Computed values

According to r2SCAN, Sr7Sb4 (#12) has a density of 4.27 g/cm^3, a signed distance to the hull of all other phases (positive above) of 112 meV/atom, a cohesive energy Ec of 3.14 eV/atom and a total DOS at the Fermi energy of 0.09 per eV per atom.